DFT results

compound; space group; case; method; remark; result
Al2InIr3; P4/mmm, #123; in the Ni3InAl2 lattice; DFT-r2SCAN; -; c-axis resistivity scaling figure of merit (ρ0λ) 22.97 10⁻¹⁶ Ω m²
SiTaZr; I4/mmm, #139; -; DFT-r2SCAN; -; "c-axis resistivity scaling figure of merit (ρ0λ) 20.52 10⁻¹⁶ Ω m²; energy per atom referenced to the P4/nmm structure -3.56 meV atom⁻¹"
AgAl2Zn; P4/mmm, #123; -; DFT-r2SCAN; -; c-axis resistivity scaling figure of merit (ρ0λ) 8.402 10⁻¹⁶ Ω m²
HfTiSn2; P4/mmm; -; DFT-r2SCAN; -; c-axis resistivity scaling figure of merit (ρ0λ) 16.17 10⁻¹⁶ Ω m²
Hf2InNb2; I4/mmm, #139; -; DFT-r2SCAN; -; c-axis resistivity scaling figure of merit (ρ0λ) 44.01 10⁻¹⁶ Ω m²
AlAsGaN; P3m1, #156; under 6 GPa; DFT-r2SCAN; -; c-axis resistivity scaling figure of merit (ρ0λ) 101.4 10⁻¹⁶ Ω m²
CuGaMg2Sr; I4mm, #107; in the SrMg2AuGa lattice; DFT-r2SCAN; -; c-axis resistivity scaling figure of merit (ρ0λ) 11.42 10⁻¹⁶ Ω m²
Au2Ga2Zn; P-3m1, #164; in the Pt2ZnGa2 lattice; DFT-PBEsol; -; c-axis resistivity scaling figure of merit (ρ0λ) 11.16 10⁻¹⁶ Ω m²
ScHf5; P-62m; -; DFT-PBEsol; -; c-axis resistivity scaling figure of merit (ρ0λ) 19.75 10⁻¹⁶ Ω m²
CuGe; P6_3/mmc, #194; -; DFT-r2SCAN; -; c-axis resistivity scaling figure of merit (ρ0λ) 8.818 10⁻¹⁶ Ω m²
Zr2CuSn; P4/mmm; on the lattice of Ti2CuSn; DFT-PBEsol; -; c-axis resistivity scaling figure of merit (ρ0λ) 11.47 10⁻¹⁶ Ω m²
AgZn2Zr3; P4/mmm, #123; -; DFT-r2SCAN; doubtful: it relaxed to a cell whose proportions differ from the given one's by over 8%; c-axis resistivity scaling figure of merit (ρ0λ) 25.16 10⁻¹⁶ Ω m²